Simulation summary

According to HISS, Ir2AgAuSn8 (I4/mmm) has a density of states within about 0.4 eV of the Fermi energy of 0.340 states/eV per atom, a highest phonon frequency at q = 0 for the cell used in the calculation of 175.3 cm-1 and a mixing enthalpy with respect to P4/mmm IrAuSn<sub>4</sub> and P4/mmm IrAgSn<sub>4</sub> of 1.138 meV per atom.
According to DFT-PBEsol, Al<sub>6</sub>Cu<sub>2</sub>Ru<sub>3</sub>Fe (I4mm) has a density of states within about 0.4 eV of the Fermi energy of 0.566 states/eV per atom, an isotropic shear modulus μ (Hill approximation) of 100.6 GPa, a Young's modulus E in the Hill approximation of 253.8 GPa, a highest phonon frequency at q = 0 for the cell used in the calculation of 379.6 cm-1, a mixing enthalpy with respect to P4/mmm Fe<sub>2</sub>CuAl<sub>3</sub> and P4/mmm Ru<sub>2</sub>CuAl<sub>3</sub> of 11.31 meV per atom and a ν<sub>VRH</sub> of 0.262.
According to DFT (LDA), InAlZr<sub>8</sub> (P4/m) has a density of states within about 0.4 eV of the Fermi energy of 1.109 states/eV per atom.
According to DFT (LDA), BiY<sub>2</sub>La<sub>2</sub>Sb (Imma) has a density of states within about 0.4 eV of the Fermi energy of 1.180 states/eV per atom.